Computed values

tetragonal Ta2Al (I41/amd), (001) surface plane, film thickness 19.4 Å by v2-sregTM => density of states within about 0.2 eV of the Fermi energy 0.541 states/eV per atom